Task: estimate the rev-vdW-DF2//r2SCAN+rVV10 result for the reaction Ru(dmbd)(CO)3 → Ru(dmbd)(CO)2* + CO (Ru(dmbd)(CO)3 = tricarbonyl(2,3-dimethylbutadiene)ruthenium) on hydroxylated m-HfO2(-111) (2.3 terminal OH/nm², 2.3 bridging OH/nm²) (1.31 nm² cell) (remark: not checked against measurements).
Answer: ΔE, separated reactants → adsorbed products -0.08 eV, overall energy change of reaction from isolated reactants to isolated products 0.48 eV and desorption energy of the gaseous by-product 0.56 eV

Task: estimate the r2SCAN+rVV10 result for the reaction O-H* + Ru(tmm)(CO)3 → O-Ru(CO)3(tmm·H)* (Ru(tmm)(CO)3 = tricarbonyl(trimethylenemethane)ruthenium) at a full inhibitor layer of butanethiol (bound by BuSH → C4H9S* + H*; 0.7 per nm²) on amorphous SiO2 after drying, with exposed, strained Si and a free OH coverage of 1.4 per nm² (1.45 nm² cell) (remark: not checked against measurements; one patch of a glass that a learned potential made; the slab has a lower form).
Answer: ΔE, separated reactants → adsorbed products -0.90 eV